We ran r²SCAN on P substituting for Mo at the coincidence interface of tetragonal MoSi2(110) with N-terminated WC-type TaN(0001) (substituting for Mo on the interface plane, one solute atom per 0.71 nm², matched at 4:9 surface cells, rotated by 0.1°, TaN strained by 2.8% and 2.5%) (remark: not checked against measurements; an idealized interface, with no sites tried inside the TaN; the solute relaxes over 1 Å off that site) and found that its segregation energy from a substitutional site in bulk MoSi2 (negative if bound) is -5.42 eV.

When Co substituting for Mo at the coincidence interface of tetragonal MoSi2(110) with β-Si3N4(0001) (1 solute per 0.53 nm², 3:1 surface unit cell match, twist angle 29.9°, Si3N4 strain 3.1% and 2.8%) is calculated with RPBE (remark: not checked against measurements; an idealized interface, with no sites tried inside the Si3N4), the segregation energy from a substitutional site in bulk MoSi2 (negative if bound) (most stable site) is -2.75 eV.

When As_Si substitution at the coincidence-site-lattice interface between tetragonal MoSi2(110) and bcc Ta(110) (one solute atom per 1.06 nm², with Ta strained 1.4% and -3.1% to fit a 3:7 surface-cell match at 24.7° rotation) is calculated with r²SCAN (remark: not checked against measurements; an idealized interface, with no sites tried inside the Ta), the segregation energy from a substitutional site in bulk MoSi2 (negative if bound) (most stable site) is -0.44 eV.

When Cu substituting for Si at the tetragonal MoSi2(110)/N-terminated TiN(111) coincidence interface (1 solute per 0.71 nm², 4:9 surface unit cell match, twist angle 0.1°, TiN strain 0.9% and 0.6%) is calculated with GGA-PBEsol (remark: not checked against measurements; an idealized interface, with no sites tried inside the TiN; the solute relaxes over 1 Å off that site), the segregation energy from a substitutional site in bulk MoSi2 (negative if bound) (most stable site) is -0.08 eV.